{"compound": "GeS2 in the amorphous state", "system": "one He atom, at the bottleneck of one simulation cell, centered 2.49 Å from the nearest atom of the unperturbed glass, shortest guest–host contact He···S 2.69 Å", "method": "PBE0-D3(BJ) on r²SCAN+rVV10 geometries", "remark": "not checked against measurements; a learned potential made the glass", "overall permeation barrier along the optimal minimum-energy path (MEP) through the glass, referenced to the isolated gas species [eV]": 0.24, "migration barrier from the lowest-energy site to the highest saddle point on the most favorable path through the glass [eV]": 0.27}
{"compound": "hydrogenated amorphous silicon carbonitride (a-SiCN:H, 21 at.% H, Si46N32C26H28 cell)", "system": "one Ne atom, site: bottleneck of one cell, ring atoms: 6 Si, 3 C, 3 N, center to nearest atom of undisturbed glass: 0.69 Å, closest contact: Ne–H 2.15 Å", "method": "r²SCAN+rVV10", "remark": "not checked against measurements; the glass is a bond-switching model; bonds of the glass change", "overall permeation barrier along the optimal minimum-energy path (MEP) through the glass, referenced to the isolated gas species [eV]": 1.73, "zero-point energy correction to the permeation barrier [eV]": 0.04}
{"compound": "amorphous SiBCN with 8% H (modelled as Si28B24N54C8H10)", "system": "one He atom, at one cell's bottleneck, in a ring of 5 Si, 2 B and 7 N atoms, centred 1.64 Å from the nearest atom of the undisturbed glass, closest contact He to H 1.75 Å", "method": "r²SCAN+rVV10", "remark": "not checked against measurements; the glass is a bond-switching model", "overall permeation barrier along the optimal minimum-energy path (MEP) through the glass, referenced to the isolated gas species [eV]": 0.26, "migration barrier from the lowest-energy site to the highest saddle point on the most favorable path through the glass [eV]": 0.30, "zero-point energy correction to the permeation barrier [eV]": 0.05}
{"compound": "amorphous SiO2 of ordinary density, built by bond switching", "system": "one CO2 molecule, at one cell's bottleneck, in a ring of 7 Si and 7 O atoms, centred 2.5 Å from the nearest atom of the undisturbed glass, closest contact O to O 2.49 Å", "method": "r²SCAN on r²SCAN+rVV10 geometries", "remark": "not checked against measurements; the glass is a bond-switching model", "overall permeation barrier along the optimal minimum-energy path (MEP) through the glass, referenced to the isolated gas species [eV]": 0.82, "migration barrier from the lowest-energy site to the highest saddle point on the most favorable path through the glass [eV]": 1.04}
{"compound": "a-SiN:H ([H] = 20 at.%, cell composition Si44N62H26)", "system": "one NO molecule, at the bottleneck of one simulation cell, centered 0.99 Å from the nearest atom of the unperturbed glass, shortest guest–host contact N···Si 1.99 Å", "method": "PBE0-D3(BJ) on r²SCAN+rVV10 geometries", "remark": "not checked against measurements; the glass is a bond-switching model; the search can miss sites where the gas takes an electron or reacts; for the intact gas, which may also react with the glass; the gas reacts beyond the saddle; the gas is partly an ion, which semilocal DFT favours; some of the gas's spin passes to the glass", "overall permeation barrier along the optimal minimum-energy path (MEP) through the glass, referenced to the isolated gas species [eV]": 4.12, "migration barrier from the lowest-energy site to the highest saddle point on the most favorable path through the glass [eV]": 4.05}
{"compound": "amorphous silicon oxycarbide with 9% C and no H (modelled as Si42C10O64)", "system": "one H2O molecule, at one cell's bottleneck, in a ring of 14 Si, 2 C and 12 O atoms, centred 2.95 Å from the nearest atom of the undisturbed glass, closest contact H to O 2.17 Å", "method": "rev-vdW-DF2 on r²SCAN+rVV10 geometries", "remark": "not checked against measurements; the glass is a bond-switching model; for the intact gas, which may also react with the glass", "overall permeation barrier along the optimal minimum-energy path (MEP) through the glass, referenced to the isolated gas species [eV]": -0.24, "migration barrier from the lowest-energy site to the highest saddle point on the most favorable path through the glass [eV]": 0.33}
{"compound": "a-SiC:H (42 at.% H, Si40C44H60)", "system": "one Ar atom, at the bottleneck of one simulation cell, centered 0.98 Å from the nearest atom of the unperturbed glass, shortest guest–host contact Ar···H 2.23 Å", "method": "rev-vdW-DF2 on r²SCAN+rVV10 geometries", "remark": "not checked against measurements; the glass is a bond-switching model; the top is approximate, as no saddle converged", "overall permeation barrier along the optimal minimum-energy path (MEP) through the glass, referenced to the isolated gas species [eV]": 2.53, "migration barrier from the lowest-energy site to the highest saddle point on the most favorable path through the glass [eV]": 2.45}
{"compound": "carbon-doped oxide (SiCOH) with two CH3 for every three Si (amorphous Si27C18O45H54 model)", "system": "one Xe atom", "method": "PBE0-D3(BJ) on r²SCAN+rVV10 geometries", "remark": "not checked against measurements; the glass is a bond-switching model; in some cells the top is approximate, as no saddle converged, or one of the path's saddles is unconfirmed, so the barrier may be too low, or a lower path may be missing", "median Ea for permeation (highest transition state on the easiest route through the glass vs. the free gas, n = 5 cells) [eV]": 0.39, "median diffusion activation energy ED (5 cells, maximum along the most favourable pathway through the glass, measured from the most stable site) [eV]": 0.68}
{"compound": "organosilicate glass (SiCOH) with CH2 as a quarter of its bridges (modelled as Si32C16O48H32)", "system": "one N2 molecule, at one cell's bottleneck, in a ring of 7 Si and 7 O atoms, centred 2.47 Å from the nearest atom of the undisturbed glass, closest contact N to O 2.69 Å", "method": "r²SCAN on r²SCAN+rVV10 geometries", "remark": "not checked against measurements; the glass is a bond-switching model", "overall permeation barrier along the optimal minimum-energy path (MEP) through the glass, referenced to the isolated gas species [eV]": 0.68, "migration barrier from the lowest-energy site to the highest saddle point on the most favorable path through the glass [eV]": 0.74}
{"compound": "amorphous Si4O5N2", "system": "one N2 molecule", "method": "rev-vdW-DF2 on r²SCAN+rVV10 geometries", "remark": "not checked against measurements; a learned potential made the glass", "median Ea for permeation (highest transition state on the easiest route through the glass vs. the free gas, n = 5 cells) [eV]": 1.75, "median diffusion activation energy ED (5 cells, maximum along the most favourable pathway through the glass, measured from the most stable site) [eV]": 1.99}
{"compound": "organosilicate glass (SiCOH) with CH3/Si = 1/3 (Si30C10O55H30 model)", "system": "one NO molecule", "method": "r²SCAN+rVV10", "remark": "not checked against measurements; the glass is a bond-switching model; the search can miss sites where the gas takes an electron or reacts; in some cells the gas only turns or shifts at the saddle, or the top is approximate, as no saddle converged, or the barrier is only a lower bound for its path", "median Ea for permeation (highest transition state on the easiest route through the glass vs. the free gas, n = 5 cells) [eV]": 0.25, "E_top − E_gas for permeation, ZPE included (highest point of the easiest path through the glass above the free-gas level, 5-cell median) [eV]": 0.29}
{"compound": "organosilicate glass (SiCOH) with one methyl group to each Si (modelled as Si22C22O33H66)", "system": "one CO2 molecule, at one cell's bottleneck, centred 0.97 Å from the nearest atom of the undisturbed glass, closest contact O to H 2.51 Å", "method": "rev-vdW-DF2 on r²SCAN+rVV10 geometries", "remark": "not checked against measurements; the glass is a bond-switching model; a lower path may be missing", "overall permeation barrier along the optimal minimum-energy path (MEP) through the glass, referenced to the isolated gas species [eV]": 0.14, "migration barrier from the lowest-energy site to the highest saddle point on the most favorable path through the glass [eV]": 0.46}
{"compound": "H-containing amorphous SiOCN (11 at.% H, simulated as Si40O40N18C10H14)", "system": "one He atom, site: bottleneck of one cell, ring atoms: 9 Si, 6 N, 3 O, center to nearest atom of undisturbed glass: 1.66 Å, closest contact: He–H 1.85 Å", "method": "PBE0-D3(BJ) on r²SCAN+rVV10 geometries", "remark": "not checked against measurements; the glass is a bond-switching model", "overall permeation barrier along the optimal minimum-energy path (MEP) through the glass, referenced to the isolated gas species [eV]": 0.17, "migration barrier from the lowest-energy site to the highest saddle point on the most favorable path through the glass [eV]": 0.23}
{"compound": "Si2N2O in the amorphous state", "system": "one H2O molecule", "method": "PBE0-D3(BJ) on r²SCAN+rVV10 geometries", "remark": "not checked against measurements; a learned potential made the glass; for the intact gas, which may also react with the glass; in some cells the gas reacts beyond the saddle", "median Ea for permeation (highest transition state on the easiest route through the glass vs. the free gas, n = 5 cells) [eV]": 2.67, "median diffusion activation energy ED (5 cells, maximum along the most favourable pathway through the glass, measured from the most stable site) [eV]": 3.23}
{"compound": "HfSiO4 in the amorphous state", "system": "one Ne atom, at the migration bottleneck of one glass model, inside a ring with 4 Hf, 2 Si and 6 O members, centred 1.99 Å from the nearest atom before gas insertion, tightest contact 2.41 Å from guest Ne to host O", "method": "r²SCAN+rVV10", "remark": "not checked against measurements; a learned potential made the glass", "overall permeation barrier along the optimal minimum-energy path (MEP) through the glass, referenced to the isolated gas species [eV]": 0.43, "migration barrier from the lowest-energy site to the highest saddle point on the most favorable path through the glass [eV]": 0.60, "zero-point energy correction to the permeation barrier [eV]": 0.03}
{"compound": "ZrO2 in the amorphous state", "system": "one H2 molecule, in the ring of 4 Zr and 4 O forming one cell's limiting constriction, whose centre lies 1.66 Å from the nearest atom of the undistorted network, shortest contact 1.57 Å for H···O", "method": "rev-vdW-DF2 on r²SCAN+rVV10 geometries", "remark": "not checked against measurements; a learned potential made the glass; for the intact gas, which may also react with the glass", "overall permeation barrier along the optimal minimum-energy path (MEP) through the glass, referenced to the isolated gas species [eV]": 2.09, "migration barrier from the lowest-energy site to the highest saddle point on the most favorable path through the glass [eV]": 1.71}
{"compound": "amorphous sp²-BN", "system": "one N2 molecule, diffusion bottleneck in a single cell, B9N9 ring, centred 2.13 Å from the closest atom of the pristine glass, closest N···N contact 2.48 Å", "method": "PBE0-D3(BJ) on r²SCAN+rVV10 geometries", "remark": "not checked against measurements; the glass is a bond-switching model; for the intact gas, which may also react with the glass", "overall permeation barrier along the optimal minimum-energy path (MEP) through the glass, referenced to the isolated gas species [eV]": 1.19, "migration barrier from the lowest-energy site to the highest saddle point on the most favorable path through the glass [eV]": 1.26}
{"compound": "amorphous HfO2", "system": "one H2 molecule", "method": "PBE0-D3(BJ) on r²SCAN+rVV10 geometries", "remark": "not checked against measurements; a learned potential made the glass; for the intact gas, which may also react with the glass; in some cells the gas reacts beyond the saddle, or a lower path may be missing", "median Ea for permeation (highest transition state on the easiest route through the glass vs. the free gas, n = 5 cells) [eV]": 1.82, "median diffusion activation energy ED (5 cells, maximum along the most favourable pathway through the glass, measured from the most stable site) [eV]": 1.76}
{"compound": "borophosphosilicate glass with three B and two P to 14 Si (modelled as Si28B6P4O75)", "system": "one HF molecule, at one cell's bottleneck, centred 2.22 Å from the nearest atom of the undisturbed glass, closest contact H to O 2.35 Å", "method": "PBE0-D3(BJ) on r²SCAN+rVV10 geometries", "remark": "not checked against measurements; the glass is a bond-switching model; for the intact gas, which may also react with the glass", "overall permeation barrier along the optimal minimum-energy path (MEP) through the glass, referenced to the isolated gas species [eV]": 0.00, "migration barrier from the lowest-energy site to the highest saddle point on the most favorable path through the glass [eV]": 0.55}
{"compound": "amorphous H12Si108 (a-Si:H, 10 at.% H)", "system": "one H2O molecule, passing through the 16-membered silicon ring at one cell's bottleneck, centered 1.42 Å from the nearest atom of the glass before gas insertion, closest approach H to H 1.39 Å", "method": "rev-vdW-DF2 on r²SCAN+rVV10 geometries", "remark": "not checked against measurements; a learned potential made the glass; for the intact gas, which may also react with the glass; one of the path's saddles is unconfirmed, so the barrier may be too low", "overall permeation barrier along the optimal minimum-energy path (MEP) through the glass, referenced to the isolated gas species [eV]": 0.98, "migration barrier from the lowest-energy site to the highest saddle point on the most favorable path through the glass [eV]": 1.24}
{"compound": "phosphosilicate glass with one P to eight Si (modelled as Si32P4O74)", "system": "one Ar atom", "method": "rev-vdW-DF2 on r²SCAN+rVV10 geometries", "remark": "not checked against measurements; the glass is a bond-switching model", "median Ea for permeation (highest transition state on the easiest route through the glass vs. the free gas, n = 5 cells) [eV]": 1.20, "median diffusion activation energy ED (5 cells, maximum along the most favourable pathway through the glass, measured from the most stable site) [eV]": 1.41}
{"compound": "hydrogenated a-C containing 36 atom % H (C96H54 supercell)", "system": "one Xe atom, one cell's bottleneck, ring atoms: 15 C, center to nearest atom of undisturbed glass: 0.39 Å, shortest contact: Xe–C 2.04 Å", "method": "r²SCAN+rVV10", "remark": "not checked against measurements; the glass is a bond-switching model; the gas is partly an ion, which semilocal DFT favours", "overall permeation barrier along the optimal minimum-energy path (MEP) through the glass, referenced to the isolated gas species [eV]": 9.14, "migration barrier from the lowest-energy site to the highest saddle point on the most favorable path through the glass [eV]": 9.50, "zero-point energy correction to the permeation barrier [eV]": 0.03}
{"compound": "FSG dielectric (SiOF) with [F] = 7 at.% (Si36F8O68)", "system": "one Ne atom, in the ring of 7 Si and 7 O forming one cell's limiting constriction, whose centre lies 2.04 Å from the nearest atom of the undistorted network, shortest contact 2.49 Å for Ne···O", "method": "r²SCAN on r²SCAN+rVV10 geometries", "remark": "not checked against measurements; the glass is a bond-switching model", "overall permeation barrier along the optimal minimum-energy path (MEP) through the glass, referenced to the isolated gas species [eV]": 0.29, "migration barrier from the lowest-energy site to the highest saddle point on the most favorable path through the glass [eV]": 0.35}
{"compound": "hydrogenated amorphous silicon carbonitride (a-SiCN:H, 39 at.% H, Si36N22C28H54 cell)", "system": "one CO molecule, at the bottleneck of one simulation cell, centered 1.87 Å from the nearest atom of the unperturbed glass, shortest guest–host contact C···H 2.17 Å", "method": "rev-vdW-DF2 on r²SCAN+rVV10 geometries", "remark": "not checked against measurements; the glass is a bond-switching model; for the intact gas, which may also react with the glass; the gas only turns or shifts at the saddle", "overall permeation barrier along the optimal minimum-energy path (MEP) through the glass, referenced to the isolated gas species [eV]": 0.44, "migration barrier from the lowest-energy site to the highest saddle point on the most favorable path through the glass [eV]": 0.57}